In experiments on SiO2 (phase not stated), the mean surface energy is 0.2577 J/m² (powder, filler surface in air, sum of dispersion and polar components, gravimetric wetting measurement).
Task: estimate the r2SCAN+D4 result for a (110)-oriented beta-cristobalite silicon(IV) oxide surface [I-42d, tetragonal] (5.3 Å film) (remark: doubtful: it includes the strain energy of another functional's geometry).
Answer: E_surf 1.5 J/m2

Task: estimate the PET-OMat-S+D3(BJ) (machine-learned potential) result for the (0001) surface of Te [P3121] (6.0 Å film).
Answer: E_surf 0.3 J/m2

Task: estimate the LDA result for a (110)-oriented CoAl3 surface [P4/mmm, tetragonal] (9.7 Å film) (remark: doubtful: it includes the strain energy of another functional's geometry).
Answer: E_surf 1.8 J/m2

Task: estimate the PBE result for a (100)-oriented TiNbGe2Si2 surface [C2, monoclinic] (8.5 Å film) (remark: doubtful: it includes the strain energy of another functional's geometry).
Answer: E_surf 1.6 J/m2

Q: What does r2SCAN+SOC give for a (110)-oriented Sc4InN5 surface [C2/m, monoclinic] (12.1 Å film) (remark: doubtful: it includes the strain energy of another functional's geometry)?
A: The E_surf is 2.8 J/m2.

Q: What does WC give for a (010)-oriented TiNbO4 surface [Cmmm, orthorhombic] (13.6 Å film) (remark: doubtful: it includes the strain energy of another functional's geometry)?
A: The E_surf is 0.6 J/m2.

Measurements on the (110) surface of GaAs (F-43m) find a surface energy of 0.73 J/m² (single crystal, (110) face, indentation bend fracture).
Task: estimate the LDA result for a (110)-oriented zincblende gallium monoarsenide surface [F-43m, cubic] (6.1 Å film) (remark: doubtful: it includes the strain energy of another functional's geometry).
Answer: E_surf 0.8 J/m2

Q: What does PBE give for a (11-20)-oriented NbTaC surface [P3m1, trigonal] (4.7 Å film)?
A: The E_surf is 3.2 J/m2.

Task: estimate the rev-vdW-DF2 result for a (100)-oriented LiMgAs surface [P4/nmm, tetragonal] (5.9 Å film) (remark: doubtful: it includes the strain energy of another functional's geometry).
Answer: E_surf 1.0 J/m2

Q: What does PBEsol give for the (111) surface of delta-TiH2 [Fm-3m] (12.8 Å film) (remark: doubtful: it includes the strain energy of another functional's geometry)?
A: The E_surf is 1.6 J/m2.

Task: estimate the PBE result for a (11-20)-oriented Al2PAs surface [P3m1, trigonal] (7.9 Å film).
Answer: E_surf 0.7 J/m2

Task: estimate the PBE result for a (010)-oriented Si4C3Ge surface [Cm, monoclinic] (6.4 Å film).
Answer: E_surf 0.9 J/m2

Task: estimate the PBEsol result for the (010) surface of HfPdSi [Pnma] (7.7 Å film).
Answer: E_surf 2.5 J/m2

Q: What does BLYP give for a (110)-oriented Ni2AgSn surface [Fm-3m, cubic] (4.3 Å film) (remark: doubtful: it includes the strain energy of another functional's geometry)?
A: The E_surf is 0.4 J/m2.

Q: What does rigid-ion Morse (force field) give for the (001) surface plane of NiO (nickelous oxide) [Fm-3m, cubic] (6.3 Å film) (remark: not the ground state)?
A: The E_surf is 1.1 J/m2.

Q: What does WC give for the (010) surface of ZnBi [Pbca] (4.1 Å film) (remark: doubtful: it includes the strain energy of another functional's geometry)?
A: The E_surf is 0.4 J/m2.

Task: estimate the PW91 result for a (11-20)-oriented Ga4AlSb5 surface [R3m, rhombohedral] (8.7 Å film) (remark: doubtful: it includes the strain energy of another functional's geometry).
Answer: E_surf 0.5 J/m2

Task: estimate the rSCAN result for the (100) surface of Ti2SiGe [Pmn21] (5.5 Å film) (remark: doubtful: it includes the strain energy of another functional's geometry).
Answer: E_surf 1.7 J/m2

Task: estimate the PBE result for the (11-20) surface plane of LaYO3 (lanthanum yttriate) [P3m1, trigonal] (7.6 Å film) (remark: doubtful: it includes the strain energy of another functional's geometry).
Answer: E_surf 1.0 J/m2

Q: What does r2SCAN give for the (001) surface of PtGe2 [Pnnm] (5.8 Å film)?
A: The E_surf is 1.0 J/m2.

Q: What does SevenNet-l3i5 (machine-learned potential) give for a (11-20)-oriented Mg2SSe surface [P3m1, trigonal] (6.2 Å film)?
A: The E_surf is 0.5 J/m2.

Task: estimate the PBE result for the (010) surface of HfZrH4 [C2/m] (7.0 Å film).
Answer: E_surf 1.8 J/m2

Q: What does PBE give for a (110)-oriented HfZrCrN3 surface [I4mm, tetragonal] (4.5 Å film)?
A: The E_surf is 1.3 J/m2.

Task: estimate the r2SCAN result for a (110)-oriented Cs2Ga2Br3Cl3 surface [Fmm2, orthorhombic] (11.3 Å film) (remark: doubtful: it includes the strain energy of another functional's geometry).
Answer: E_surf 0.1 J/m2

Q: What does PET-OMat-S (machine-learned potential) give for the (010) surface of SnGeSiN4 [P21/m] (7.8 Å film)?
A: The E_surf is 1.7 J/m2.

Task: estimate the revPBE result for a (11-20)-oriented K2PtSi2 surface [P-3m1, trigonal] (8.6 Å film) (remark: doubtful: it includes the strain energy of another functional's geometry).
Answer: E_surf 0.1 J/m2

Q: What does PBEsol give for the (001) surface plane of CsI3 (caesium triiodide) [Pnma, orthorhombic] (5.0 Å film)?
A: The E_surf is 0.1 J/m2.

Measurements on Al2O3 (phase not stated) find a mean surface energy of 0.905 J/m² (polycrystal).
Q: What does MACE-MPA-0 (machine-learned potential) give for a (010)-oriented Rh2O3(II)-type aluminum(III) oxide surface (7.2 Å film)?
A: The E_surf is 1.9 J/m2.

Q: What does SevenNet-0 (machine-learned potential) give for a (110)-oriented In2TeSe surface [P4/mmm, tetragonal] (12.2 Å film)?
A: The E_surf is 0.1 J/m2.

Q: What does vdW-DF-C09 give for the (110) surface of Hf3TiC2N2 [P4mm] (9.1 Å film) (remark: doubtful: it includes the strain energy of another functional's geometry)?
A: The E_surf is 2.0 J/m2.

Q: What does r2SCAN+rVV10 give for a (100)-oriented TaVN2 surface [Imm2, orthorhombic] (8.5 Å film) (remark: doubtful: it includes the strain energy of another functional's geometry)?
A: The E_surf is 3.8 J/m2.

In the lab, In (I4/mmm) shows a mean surface energy of 0.63 J/m² (generally measured just below melting point).
Q: What does PBEsol give for the (100) surface plane of In (indium metal) [I4/mmm, tetragonal] (16.8 Å film)?
A: The E_surf is 0.5 J/m2.